Simulation summary

When Zn3BeO4 (Pmn2_1, #31) is calculated with r2SCAN, the first-neighbor distance r(Be–O) is 1.64 Å and the first-neighbor distance r(Zn–O) is 1.95 Å.

We ran r2SCAN+rVV10 on CsAuAs (Cmce) and found that its first-neighbor distance r(Au–As) is 2.48 Å and its first-neighbor distance r(Cs–As) is 3.51 Å.

We ran r2SCAN+rVV10 on Zn(O2)F2 (P2/c, #13) and found that its shortest O–O distance is 1.21 Å and its first-neighbor distance r(Zn–F) is 2.03 Å.

We ran r2SCAN on CaWO4 (P2/c) and found that its first-neighbor distance r(W–O) is 1.78 Å and its first-neighbor distance r(Ca–O) is 2.29 Å.

When Ba3ZnO4 (R-3c, #167) is calculated with r2SCAN, the first-neighbor distance r(Zn–O) is 1.88 Å and the first-neighbor distance r(Ba–O) is 2.76 Å.

We ran r2SCAN on SrHfGe2O7 (C2, #5) and found that its first-neighbor distance r(Ge–O) is 1.73 Å, its first-neighbor distance r(Hf–O) is 2.05 Å and its first-neighbor distance r(Sr–O) is 2.40 Å.

When RbHoO2 (R-3m, #166) is calculated with r2SCAN, the first-neighbor distance r(Ho–O) is 2.30 Å and the first-neighbor distance r(Rb–O) is 2.91 Å.

We ran r2SCAN on Ba3SrMg2Si4O14 (Cm, #8) and found that its first-neighbor distance r(Si–O) is 1.60 Å, its first-neighbor distance r(Mg–O) is 1.95 Å, its first-neighbor distance r(Sr–O) is 2.52 Å and its first-neighbor distance r(Ba–O) is 2.65 Å.

We ran r2SCAN on Ba3BiO6 (P2_1/c, #14) and found that its first-neighbor distance r(Bi–O) is 2.10 Å and its first-neighbor distance r(Ba–O) is 2.57 Å.

When Ca6In2O (Fm-3m, #225) is calculated with r2SCAN, the first-neighbor distance r(Ca–O) is 2.39 Å and the first-neighbor distance r(Ca–In) is 3.52 Å.

We ran r2SCAN on Ba3ZnPtO6 (R-3c, #167) and found that its first-neighbor distance r(Pt–O) is 2.04 Å, its first-neighbor distance r(Zn–O) is 2.21 Å and its first-neighbor distance r(Ba–O) is 2.62 Å.

When UN2 (Fm-3m) is calculated with r2SCAN, the first-neighbor distance r(U–N) is 2.28 Å.

We ran r2SCAN+rVV10 on alpha-Hg2MoO4 (C2/c) and found that its first-neighbor distance r(Mo–O) is 1.74 Å and its first-neighbor distance r(Hg–O) is 2.16 Å.

When RbGe3TaO9 (P-6c2, #188) is calculated with r2SCAN, the first-neighbor distance r(Ge–O) is 1.73 Å, the first-neighbor distance r(Ta–O) is 1.97 Å and the first-neighbor distance r(Rb–O) is 3.00 Å.

When 2H-NbSe2 (P6_3/mmc, #194) is calculated with r2SCAN+rVV10, the first-neighbor distance r(Nb–Se) is 2.61 Å.

We ran r2SCAN on YbBi2O4Cl (P4/mmm, #123) and found that its first-neighbor distance r(Bi–O) is 2.22 Å, its first-neighbor distance r(Yb–O) is 2.35 Å and its first-neighbor distance r(Bi–Cl) is 3.37 Å.

When Ca6ZrS8 (Fm-3m, #225) is calculated with r2SCAN, the first-neighbor distance r(Zr–S) is 2.60 Å and the first-neighbor distance r(Ca–S) is 2.83 Å.

We ran r2SCAN on Y2CH2 (P-3m1, #164) and found that its first-neighbor distance r(Y–H) is 2.32 Å and its first-neighbor distance r(Y–C) is 2.51 Å.

When ZnMnSn2O6 (R3, #146) is calculated with r2SCAN+U, the first-neighbor distance r(Sn–O) is 2.03 Å, the first-neighbor distance r(Zn–O) is 2.04 Å and the first-neighbor distance r(Mn–O) is 2.11 Å.

We ran r2SCAN on InNbO3 (R-3, #148) and found that its first-neighbor distance r(Nb–O) is 1.91 Å and its first-neighbor distance r(In–O) is 2.44 Å.

We ran r2SCAN on LiSr3NbO6 (R-3c, #167) and found that its first-neighbor distance r(Nb–O) is 2.00 Å, its first-neighbor distance r(Li–O) is 2.30 Å and its first-neighbor distance r(Sr–O) is 2.48 Å.

We ran r2SCAN on La2MnTiS6 (P21/c) and found that its first-neighbor distance r(Ti–S) is 2.41 Å, its first-neighbor distance r(Mn–S) is 2.48 Å and its first-neighbor distance r(La–S) is 2.86 Å.

When Ca2SiF8 (C2/m) is calculated with r2SCAN, the first-neighbor distance r(Si–F) is 1.65 Å and the first-neighbor distance r(Ca–F) is 2.22 Å.

We ran r2SCAN on ordered Cd0.2Zn0.8Se (R3m, #160) and found that its first-neighbor distance r(Zn–Se) is 2.44 Å and its first-neighbor distance r(Cd–Se) is 2.59 Å.